Computed values

H-covered Si(110), reaction GaCH3(g) + H* → GaH(CH3)* (insertion in a surface bond) at a surface Si atom, 1.25 nm² cell by transition-state theory on HSE06-D3(BJ)//r2SCAN+rVV10 with a ωB97M-V cluster correction (remark: not checked against measurements) → base-10 logarithm of the forward reaction rate (s⁻¹ per vacant site) for the gaseous reactant at 1 Torr and 400 °C -1.5, base-10 logarithm of the forward reaction rate (s⁻¹ per vacant site) for the gaseous reactant at 1 Torr and 600 °C -0.6, base-10 logarithm of the forward reaction rate (s⁻¹ per vacant site) for the gaseous reactant at 1 Torr and 800 °C 0.0, base-10 logarithm of the forward reaction rate (s⁻¹ per vacant site) for the gaseous reactant at 1 Torr and 1000 °C 0.4, log_10 k(400 °C) for barrier crossing by the adsorbed reactant (k in s⁻¹) 5.9, log_10 k(600 °C) for barrier crossing by the adsorbed reactant (k in s⁻¹) 7.2